Computed values

According to SevenNet-0 (machine-learned potential), a sheet of MgSn2O3 in Cmme (1 layer) (remark: doubtful: it includes the strain energy of another functional's geometry) has an E_f of -1.63 eV per atom.